Simulation summary

cristobalite-type boron arsenate, +3% uniaxial strain along [110]; DFT-PBE; mean transverse strain -0.560 %
1T-PtSe2 (space group P-3m1), +1% uniaxial strain along [0001]; PBE+D3(BJ); mean transverse strain -0.167 %